{"compound": "InAlAsSb(11-20) slab", "space_group": "R3m", "system": "4.3 Å film", "method": "DFT (PBEsol)", "conduction band minimum below the vacuum level [eV]": 3.71}
{"compound": "ordered Si₀.₂₅Ge₀.₇₅(010) slab", "space_group": "Imm2", "system": "19.6 Å film, hydrogen-capped", "method": "optB86b-vdW", "conduction band minimum below the vacuum level [eV]": 4.18}
{"compound": "NiPO₃", "space_group": "C2/m", "system": "2D form, 1 layer", "method": "rev-vdW-DF2", "remark": "not the ground state", "conduction band minimum below the vacuum level [eV]": 6.59}
{"compound": "AgBiS₂(11-20) slab", "space_group": "R-3m", "system": "4.1 Å film", "method": "PBEsol+D3(BJ)", "conduction band minimum below the vacuum level [eV]": 3.19}
{"compound": "akimotoite (MgSiO3)", "space_group": "R-3", "system": "(0001) surface, 9.1 Å film", "method": "HSE06@PBE", "conduction band minimum below the vacuum level [eV]": 0.89}
{"compound": "ordered AlAs₀.₂₅Sb₀.₇₅(11-20) slab", "space_group": "R3m", "system": "10.7 Å film", "method": "hybrid DFT (HSE06)", "conduction band minimum below the vacuum level [eV]": 4.17}
{"compound": "fluorite CdF₂(111) slab", "space_group": "Fm-3m", "system": "12.7 Å film", "method": "DFT (PBE)", "conduction band minimum below the vacuum level [eV]": 5.26, "measured": "CdF2 (fluorite, Fm-3m): electron affinity = 4 eV (single crystal, photoemission yield)"}
{"compound": "Pb₂SnSeTe₂(100) slab", "space_group": "Imm2", "system": "6.7 Å film", "method": "DFT (r2SCAN)", "conduction band minimum below the vacuum level [eV]": 4.26}